Simulation summary

DFT-HSE06 run on Cu on Zr's site in free-standing monolayer 1T-ZrS2 (remark: such sites, shapes and spins missed their lab check) finished: μ_spin, net, at charge +2 = 1 μ_B, d(Cu–S) to the nearest neighbour at q = +2 = 2.20 Å, Bader charge of the Cu atom in charge state +2 = 0.63 e, μ_spin, net, at charge +1 = 0.0 μ_B, d(Cu–S) to the nearest neighbour at q = +1 = 2.28 Å, Bader charge of the Cu atom in charge state +1 = 0.42 e
r2SCAN + T-matrix and Boltzmann transport run on zinc-blende gallium arsenide, Mg_i defect, charge +2, no free-carrier scattering, 1e20 defects/cm³ (remark: this method missed its lab check on dopants that give free carriers; the defect's scattering is probably a little low) finished: κ_lat at room temperature with boundary scattering (L = 20 nm) = 5.41 W/m-K, κ_lat at room temperature with boundary scattering (L = 100 nm) = 11.0 W/m-K, κ_lat at room temperature with boundary scattering (L = 1000 nm) = 20.7 W/m-K
rev-vdW-DF2//r2SCAN+rVV10 run on Pt(111) with 8.4×10¹⁴ F/cm² on its terrace, etch step *PtF3 + *F → PtF4(g) (the Pt is an adatom, and takes F from the terrace), 1.07 nm² cell (remark: not checked against measurements; its electronic state is in doubt; the open-shell product is less sure) finished: reaction energy to the separated products = 1.77 eV
DFT-r2SCAN run on Se-doped InP (F-43m, 6.1×10²⁰ cm⁻³, 3.12% of P sites substituted), periodic array of neutral dopants, at the undoped r2SCAN+rVV10 lattice (remark: the same calculation in HSE06 missed its lab check) finished: SOC-induced change in the optical effective mass (undoped host, rigid-band approximation, same electron concentration) = 1 %
DFT-r2SCAN run on amorphous InGaZnO4 of low density (5.24 g/cm³), Zn atom (with a share of the trapped electrons; neighbours O at 1.92, 1.94 and 2.02 Å; nearest metal In at 2.64 Å; 1.94 Å from the defect) at an O vacancy holding one H (charge -1; as H on metal; the missing O was bonded to 1 In, 1 Ga and 1 Zn; nearest metals In at 1.5 Å, Ga at 1.7 Å, Zn at 1.9 Å, Zn at 3.4 Å and Zn at 3.4 Å) (remark: not checked against measurements; a learned potential made the glass; metals trap two of the electrons, and in HSE06 such forms are almost never as stable as charge +1; without the cell's charged background, about 0.2 eV higher per unit of positive charge; with the core hole its sign may differ) finished: initial-state contribution to the Zn 1s binding energy shift from the average over Zn atoms in the defect-free film = 0.54 eV, ΔEB(Zn 1s, initial state) with respect to the same site in the defect-free cell = 0.83 eV
r2SCAN+rVV10 run on bare Si(100) p(2×2) surface with tilted dimers, Sn atom (bonded to 4 N) of intact adsorbed Sn(NMe2)4, coverage 0.85 per nm² (remark: at best metastable, as a reacted form is lower) finished: smallest bonded Sn–N distance = 2.04 Å, d_max(Sn–N) = 2.29 Å, perpendicular height above the outermost heavy atom of the adsorbate-free substrate = 2.6 Å
DFT-r2SCAN run on A15 Mo3Ge in Pm-3n finished: lattice parameter along the a axis = 4.9336 Å [experimental value: a = 4.933 Å (A15)]
LDA on r2SCAN geometries run on scandium nitride in Fm-3m, no. 225, shear displacement of 1/2[110] across the (001) slip plane, between atomic planes 2.25 Å apart (remark: not checked against measurements) finished: unstable stacking fault energy γ_usf with relaxation only normal to the slip plane = 2691 mJ/m²
DFT-r2SCAN run on amorphous In-Ga-Zn oxide (In:Ga:Zn = 2:1:1), In atom (neighbours O at 2.03, 2.06, 2.23, 2.29, 2.31 and 2.35 Å; nearest metal Zn at 2.99 Å; 2.68 Å from the defect) at interstitial H (charge +1; as a hydroxyl; nearest metals In at 2.7 Å, In at 2.7 Å, In at 2.8 Å, In at 3.2 Å and Ga at 3.4 Å) (remark: such values missed their lab check, which had only other elements; a learned potential made the glass) finished: ¹¹⁵In quadrupolar coupling constant C_Q = -267 MHz, quadrupolar asymmetry parameter ηQ = 0.87
RPBE//rev-vdW-DF2 run on Mo(321) with adsorbed Al(CH3)3Br (remark: the same calculation in rev-vdW-DF2 missed its lab check; some starts fell apart, so it may be short-lived) finished: reaction energy to form it from solid aluminum and gaseous HBr, CH4 and H2 = -0.02 eV
rev-vdW-DF2 run on dissociation of adsorbed SiH2F2 into adsorbed SiHF2 and H on Rh(111) (remark: this method missed its lab check; it probably has a faster way to split; no saddle was found on the path; a reactant or product has no intact minimum) finished: highest energy on the proposed pathway, relative to the vapour-phase reactant = -0.17 eV
ωB97M-V//r2SCAN+rVV10 run on O3 on clean α-Al2O3(0001), coverage 0.73 per nm², intact finished: adsorption energy (negative if bound) = -0.59 eV
r2SCAN+rVV10 run on clean Cu(111), reaction [C4H9S]* + Hf(NO3)4 → NO3* + [C4H9S]Hf(NO3)3 at a full inhibitor layer of butanethiol (bound by BuSH → C4H9S* + ½ H2; 6.1 per nm²), less one molecule per cell,, 1.48 nm² cell (remark: not checked against measurements; from a constrained structure, not a true saddle; the products lie above the transition state) finished: ΔETS (vs. separated reactants) = 0.86 eV
DFT-r2SCAN run on ordered Hf0.5Zr0.5O2 in Pc, no. 7, (V_Zr + F_O) complex, polar orthorhombic phase, Hf and Zr in alternate (001) planes, charge -1, on the O site with 2 Hf at 2.04 to 2.13 Å and 1 Zr at 2.17 Å (remark: such values missed their lab check) finished: O 1s initial-state CLS (binding-energy scale, perfect-crystal reference) of one atom at a distance of 2.1 Å from the defect centre = 1.08 eV, O 1s initial-state CLS (binding-energy scale, perfect-crystal reference) of one atom at a distance of 2.2 Å from the defect centre = -0.70 eV, oxygen 1s initial-state core-level shift (CLS) in binding energy with respect to the pristine crystal, for the one atom with the lower value among 2 inequivalent types 2.4 Å from the center of the defect = -0.94 eV, initial-state ΔEB(O 1s) w.r.t. perfect crystal (one atom at r = 2.4 Å from defect center, higher-valued of 2 site types at this r) = 1.88 eV, O 1s initial-state CLS (binding-energy scale, perfect-crystal reference) of one atom at a distance of 2.7 Å from the defect centre = 0.03 eV, O 1s initial-state CLS (binding-energy scale, perfect-crystal reference) of one atom at a distance of 3.2 Å from the defect centre = -0.07 eV
r2SCAN-D4/SMD//B3LYP-D4 with 12 explicit outer waters run on the aqueous equilibrium [Ce(H2O)9]⁴⁺ + H2PO4⁻ ⇌ [Ce(H2PO4)(H2O)8]³⁺ + H2O, ligand, in any protonation state: phosphate (remark: the same calculation in ωB97M-V/SMD missed its lab check; the method's mean absolute error on like measurements is 1.9 log units) finished: common logarithm of the equilibrium binding constant at 25 °C = 1.3
ωB97X-D3(BJ) run on TS of the ligand exchange HfI4(g) + Si2H6(g) → HfHI3(g) + SiH3SiH2I(g), singlet path finished: magnitude of the imaginary wavenumber = 100 1/cm, length of the additional Hf-Si bond between the two reactants = 2.80 Å, Mayer bond index of the additional Hf–Si bond joining the two reactants = 0.35, length of the additional Hf-H bond between the two reactants = 2.23 Å, Mayer bond index of the additional Hf–H bond joining the two reactants = 0.20, net charge of the first reactant fragment from Hirshfeld population analysis = -0.04 e